Simulation summary

Task: estimate the r2SCAN+U result for cubic MoP2O7 (Pa-3, No. 205).
Answer: per-atom electron population of the occupied Mo(4d) states 3.6, centroid of the occupied Mo 4d PDOS (E_VBM = 0) -4.11 eV, per-atom electron population of the occupied P(3p) states 0.9, centroid of the occupied P 3p PDOS (E_VBM = 0) -6.42 eV, per-atom electron population of the occupied O(2p) states 4.9 and centroid of the occupied O 2p PDOS (E_VBM = 0) -4.25 eV

Task: estimate the r²SCAN result for monoclinic La3Si2O8F (C2/c, No. 15).
Answer: per-atom electron population of the occupied La(5d) states 1.0, centroid of the occupied La 5d PDOS (E_VBM = 0) -2.64 eV, per-atom electron population of the occupied La(4f) states 0.2, centroid of the occupied La 4f PDOS (E_VBM = 0) -1.70 eV, per-atom electron population of the occupied Si(3p) states 0.8 and centroid of the occupied Si 3p PDOS (E_VBM = 0) -3.61 eV

Task: estimate the r²SCAN result for orthorhombic Ti6InAl5 (Immm, No. 71).
Answer: per-atom electron population of the occupied Ti(3d) states 3.0, normalized first moment of the occupied Ti 3d projected density of states about E_F -1.32 eV, per-atom electron population of the occupied In(5s) states 1.1, normalized first moment of the occupied In 5s projected density of states about E_F -6.45 eV, per-atom electron population of the occupied In(5p) states 2.5 and normalized first moment of the occupied In 5p projected density of states about E_F -3.11 eV

Q: What does r²SCAN give for monoclinic La3PdGe3 (C2/m, No. 12)?
A: The per-atom electron population of the occupied Ge(4s) states is 1.3, the normalized first moment of the occupied Ge 4s projected density of states about E_F is -8.46 eV, the per-atom electron population of the occupied Ge(4p) states is 2.8 and the normalized first moment of the occupied Ge 4p projected density of states about E_F is -2.37 eV.

Q: What does r2SCAN+rVV10 give for LaSnSb2 (C2221)?
A: The per-atom electron population of the occupied Sb(5s) states is 1.6, the normalized first moment of the occupied Sb 5s projected density of states about E_F is -9.21 eV, the per-atom electron population of the occupied Sb(5p) states is 3.3 and the normalized first moment of the occupied Sb 5p projected density of states about E_F is -2.59 eV.

Task: estimate the r2SCAN+rVV10 result for C7H3N4I (P21).
Answer: per-atom electron population of the occupied C(2p) states 2.5, centroid of the occupied C 2p PDOS (E_VBM = 0) -5.19 eV, per-atom electron population of the occupied H(1s) states 0.6, centroid of the occupied H 1s PDOS (E_VBM = 0) -5.99 eV, per-atom electron population of the occupied N(2p) states 3.0 and centroid of the occupied N 2p PDOS (E_VBM = 0) -4.38 eV

Q: What does r2SCAN+rVV10 give for triclinic C12H15ClN4O7 (P-1, No. 2)?
A: The per-atom electron population of the occupied N(2p) states is 3.8, the centroid of the occupied N 2p PDOS (E_VBM = 0) is -5.17 eV, the per-atom electron population of the occupied Cl(3p) states is 5.0 and the centroid of the occupied Cl 3p PDOS (E_VBM = 0) is -3.20 eV.

Q: What does r²SCAN give for tetragonal Pd5AlSb (P4/mmm, No. 123)?
A: The per-atom electron population of the occupied Pd(4d) states is 9.4, the normalized first moment of the occupied Pd 4d projected density of states about E_F is -2.98 eV, the per-atom electron population of the occupied Al(3p) states is 2.1, the normalized first moment of the occupied Al 3p projected density of states about E_F is -3.19 eV, the per-atom electron population of the occupied Sb(5s) states is 1.6 and the normalized first moment of the occupied Sb 5s projected density of states about E_F is -9.94 eV.

Q: What does r²SCAN give for orthorhombic FeRhAu (Cmcm, No. 63)?
A: The per-atom electron population of the occupied Fe(3d) states is 6.5, the normalized first moment of the occupied Fe 3d projected density of states about E_F is -3.62 eV, the per-atom electron population of the occupied Rh(4d) states is 8.5, the normalized first moment of the occupied Rh 4d projected density of states about E_F is -2.43 eV, the per-atom electron population of the occupied Au(5d) states is 9.7 and the normalized first moment of the occupied Au 5d projected density of states about E_F is -4.91 eV.

Task: estimate the r²SCAN result for orthorhombic Ti6GaSb (Amm2, No. 38).
Answer: per-atom electron population of the occupied Sb(5s) states 1.5, normalized first moment of the occupied Sb 5s projected density of states about E_F -10.73 eV, per-atom electron population of the occupied Sb(5p) states 3.8 and normalized first moment of the occupied Sb 5p projected density of states about E_F -4.11 eV

Task: estimate the r²SCAN result for ScPdZn2 (Fm-3m).
Answer: per-atom electron population of the occupied Sc(3d) states 2.3, normalized first moment of the occupied Sc 3d projected density of states about E_F -1.85 eV, per-atom electron population of the occupied Pd(4d) states 9.4, normalized first moment of the occupied Pd 4d projected density of states about E_F -3.21 eV, per-atom electron population of the occupied Zn(3d) states 9.9 and normalized first moment of the occupied Zn 3d projected density of states about E_F -7.35 eV

Task: estimate the r²SCAN result for monoclinic MgZr4O9 (C2/m, No. 12).
Answer: per-atom electron population of the occupied Zr(4d) states 1.7, centroid of the occupied Zr 4d PDOS (E_VBM = 0) -3.18 eV, per-atom electron population of the occupied O(2p) states 5.0 and centroid of the occupied O 2p PDOS (E_VBM = 0) -2.14 eV

Q: What does r²SCAN give for CaLaCuAu (F-43m)?
A: The per-atom electron population of the occupied La(5d) states is 2.8, the normalized first moment of the occupied La 5d projected density of states about E_F is -2.02 eV, the per-atom electron population of the occupied La(4f) states is 0.2, the normalized first moment of the occupied La 4f projected density of states about E_F is -2.11 eV, the per-atom electron population of the occupied Cu(3d) states is 9.8 and the normalized first moment of the occupied Cu 3d projected density of states about E_F is -2.84 eV.

Task: estimate the r2SCAN+rVV10 result for rhombohedral MgHgI2 (R-3m, No. 166).
Answer: per-atom electron population of the occupied Hg(5d) states 10, centroid of the occupied Hg 5d PDOS (E_VBM = 0) -4.34 eV, per-atom electron population of the occupied I(5p) states 5.6 and centroid of the occupied I 5p PDOS (E_VBM = 0) -2.31 eV

Task: estimate the r²SCAN result for Y2Ni4ZnGa3 (P-4m2).
Answer: per-atom electron population of the occupied Y(4d) states 2.1, normalized first moment of the occupied Y 4d projected density of states about E_F -2.56 eV, per-atom electron population of the occupied Ni(3d) states 8.9, normalized first moment of the occupied Ni 3d projected density of states about E_F -1.95 eV, per-atom electron population of the occupied Zn(3d) states 9.9 and normalized first moment of the occupied Zn 3d projected density of states about E_F -7.35 eV

Task: estimate the r2SCAN+U result for rhombohedral RbNpF6 (R-3, No. 148).
Answer: per-atom electron population of the occupied F(2p) states 5.4 and centroid of the occupied F 2p PDOS (E_VBM = 0) -3.29 eV

Task: estimate the r2SCAN+U result for Ba3CoSb2O9 (P-3m1).
Answer: per-atom electron population of the occupied Ba(5p) states 5.9, centroid of the occupied Ba 5p PDOS (E_VBM = 0) -10.71 eV, per-atom electron population of the occupied Co(3d) states 7.2, centroid of the occupied Co 3d PDOS (E_VBM = 0) -2.56 eV, per-atom electron population of the occupied Sb(5s) states 0.7 and centroid of the occupied Sb 5s PDOS (E_VBM = 0) -8.54 eV

Q: What does r²SCAN give for Co2MnAl (P4/mmm)?
A: The per-atom electron population of the occupied Co(3d) states is 8.0, the normalized first moment of the occupied Co 3d projected density of states about E_F is -1.69 eV, the per-atom electron population of the occupied Mn(3d) states is 5.7, the normalized first moment of the occupied Mn 3d projected density of states about E_F is -2.21 eV, the per-atom electron population of the occupied Al(3p) states is 2.5 and the normalized first moment of the occupied Al 3p projected density of states about E_F is -3.74 eV.

Q: What does r2SCAN+U+rVV10 give for monoclinic CrGe2F6 (C2/c, No. 15)?
A: The per-atom electron population of the occupied F(2p) states is 5.6 and the centroid of the occupied F 2p PDOS (E_VBM = 0) is -6.07 eV.

Task: estimate the r2SCAN+rVV10 result for triclinic Mg2In2Bi3 (P-1, No. 2).
Answer: per-atom electron population of the occupied In(5s) states 1.4, normalized first moment of the occupied In 5s projected density of states about E_F -4.92 eV, per-atom electron population of the occupied In(5p) states 1.8, per-atom electron population of the occupied Bi(6s) states 1.8, normalized first moment of the occupied Bi 6s projected density of states about E_F -10.98 eV and per-atom electron population of the occupied Bi(6p) states 3.8

Q: What does r²SCAN give for rhombohedral Ga2Al3 (R-3m, No. 166)?
A: The per-atom electron population of the occupied Ga(4s) states is 1.2, the normalized first moment of the occupied Ga 4s projected density of states about E_F is -5.56 eV, the per-atom electron population of the occupied Ga(4p) states is 2.0, the normalized first moment of the occupied Ga 4p projected density of states about E_F is -4.59 eV, the per-atom electron population of the occupied Al(3p) states is 2.0 and the normalized first moment of the occupied Al 3p projected density of states about E_F is -4.69 eV.

Task: estimate the r²SCAN result for monoclinic Pd6Cu2Sb (C2/m, No. 12).
Answer: per-atom electron population of the occupied Sb(5p) states 3.2 and normalized first moment of the occupied Sb 5p projected density of states about E_F -5.00 eV

Q: What does r²SCAN give for orthorhombic Ti2Ge3Si (C2221, No. 20)?
A: The per-atom electron population of the occupied Ti(3d) states is 3.1, the normalized first moment of the occupied Ti 3d projected density of states about E_F is -1.78 eV, the per-atom electron population of the occupied Ge(4s) states is 1.4, the normalized first moment of the occupied Ge 4s projected density of states about E_F is -8.57 eV, the per-atom electron population of the occupied Ge(4p) states is 2.7 and the normalized first moment of the occupied Ge 4p projected density of states about E_F is -3.85 eV.

Q: What does r²SCAN give for FeNi2Pt3 (Cmmm)?
A: The per-atom electron population of the occupied Fe(3d) states is 6.4, the normalized first moment of the occupied Fe 3d projected density of states about E_F is -3.88 eV, the per-atom electron population of the occupied Ni(3d) states is 8.7, the normalized first moment of the occupied Ni 3d projected density of states about E_F is -1.98 eV, the per-atom electron population of the occupied Pt(5d) states is 9.0 and the normalized first moment of the occupied Pt 5d projected density of states about E_F is -3.77 eV.